{"formula": "(100)-oriented Mn1 Sn2 Te4 surface", "sg": "C2/m, No. 12", "case": "6.8 Å film", "xc": "DFT-r2SCAN", "remark": "doubtful: it includes the strain energy of another functional's geometry", "γ_surf [J/m2]": 0.26}
{"formula": "α-Li2IrO3", "sg": "C2/m", "case": "(010) surface, 4.2 Å film", "xc": "DFT-r2SCAN", "γ_surf [J/m2]": 2.83}
{"formula": "(010)-oriented Si1 Zn1 Zr2 surface", "sg": "Amm2, No. 38", "case": "3.8 Å film", "xc": "rev-vdW-DF2", "remark": "doubtful: it includes the strain energy of another functional's geometry", "γ_surf [J/m2]": 2.15}
{"formula": "Pt2Cu", "sg": "Pnma", "case": "(001) surface, 4.1 Å film", "xc": "DFT-HSE06", "remark": "doubtful: it includes the strain energy of another functional's geometry", "γ_surf [J/m2]": 1.75}